First-principles data

[r2SCAN] FeCo4Ga (space group C2/m): net moment = 1.64 μB/atom
[r2SCAN] Ni4Al (space group I4/m): net moment = 0.31 μB/atom
[r2SCAN] InOF (space group Fddd): net moment = 0.00 μB/atom
[r2SCAN] Fe4Pt (space group I4/m, #87): net moment = 2.38 μB/atom
[optB86b-vdW] SnSe3 (space group P21/m, #11): net moment = 0.00 μB/atom
[r2SCAN] Sc2Mn2Fe15 (space group R-3m, #166): net moment = 2.34 μB/atom
[r2SCAN] NaCaP (space group P-62m, #189): net moment = 0.00 μB/atom
[r2SCAN] LiScSn2 (space group Cmcm): net moment = 0.00 μB/atom